Simulation summary

## a free-standing (-101) film of 6 cation layers cut from monoclinic (P21/c) ZrO2, bare
PBEsol on r2SCAN+rVV10 geometries results
remark: not checked against measurements
surface energy per unit area (mean of both faces): 1.29 J m-2
E_rel (reference: bulk monoclinic P21/c): 474.8 meV per cation
absolute difference in E_vac between the top and bottom surfaces: 0.00 eV

## unsupported (110) nanosheet comprising 6 cationic layers of t-HfO2 (P42/nmc), indices based on a 3.6 × 3.6 × 5.2 Å unit cell, F substituted for 1 O per 26 Å² on each face, 2 F per O removed
one-shot HSE06 on r2SCAN+rVV10 orbitals and geometries results
remark: not checked against measurements; it may have no barrier to the lower form; only metastable
surface energy per unit area (mean of both faces, relative to the crystal and free HF and H2O at 0 K): 0.32 J m-2
excess energy over the bulk monoclinic (P21/c) polymorph and free HF and H2O molecules at 0 K: 242.1 meV per cation